Task: estimate the LAK with a full core hole on r2SCAN geometries result for an O atom (of a hydroxyl; neighbours Zn at 1.97 Å (which has 4 O), Zn at 2.17 Å (4 O), In at 2.20 Å (5 O); H at 0.970 Å; 0.97 Å from the defect) at interstitial H (charge +1; as a hydroxyl; nearest metals Zn at 2.4 Å, In at 2.6 Å, Zn at 2.6 Å, Zn at 2.8 Å and In at 2.9 Å) in amorphous InGaZnO4 of low density (5.24 g/cm³) (1 eV broadening, energy scale calibrated to ZnO's measured peak) (remark: not checked against measurements; a learned potential made the glass).
Answer: O K-edge absorption intensity at the top of peak 1 of 3 (as a cross section) 1.52 Mb, peak absorption cross section at the oxygen K edge (2nd peak out of 3) 0.52 Mb and oxygen K-edge X-ray absorption cross section at peak 3 of 3 0.53 Mb